First-principles data

| Formula | Symmetry | System | Functional | Remark | Result |
|---|---|---|---|---|---|
| Cu | Fm-3m, no. 225 | atomic F_ads on the (100) face, unreconstructed, with the step along [011], on the vicinal (9 -1 1) surface with terraces 11.4 Å wide, one F per 7.6 Å of step | r2SCAN+rVV10 on rescaled PBEsol geometries | not checked against measurements | step-edge binding energy Eb (most favourable terrace site to most favourable step site, positive for attraction to the step) 0.25 eV; change in step formation energy per unit length when F moves from a terrace site to a step site -33 meV/Å; log10 of the step-to-terrace site occupancy ratio (most stable site of each, dilute Boltzmann estimate at 25 °C) 4.2; log10 of the step-to-terrace site occupancy ratio (most stable site of each, dilute Boltzmann estimate at 200 °C) 2.6; log10 of the step-to-terrace site occupancy ratio (most stable site of each, dilute Boltzmann estimate at 400 °C) 1.9 |
| Ru | P6_3/mmc, no. 194 | atomic H_ads on the (0001) face, unreconstructed, with the B step (close-packed, with a triangular microfacet), on the vicinal (01-19) surface with terraces 10.5 Å wide on average, between A and B steps in turn, one H per 8.1 Å of step | r2SCAN+rVV10 on rescaled PBEsol geometries | not checked against measurements; the binding is too near zero to tell its sign | step-edge binding energy Eb (most favourable terrace site to most favourable step site, positive for attraction to the step) 0.04 eV; change in step formation energy per unit length when H moves from a terrace site to a step site -5 meV/Å; log10 of the step-to-terrace site occupancy ratio (most stable site of each, dilute Boltzmann estimate at 25 °C) 0.6; log10 of the step-to-terrace site occupancy ratio (most stable site of each, dilute Boltzmann estimate at 200 °C) 0.4; log10 of the step-to-terrace site occupancy ratio (most stable site of each, dilute Boltzmann estimate at 400 °C) 0.3 |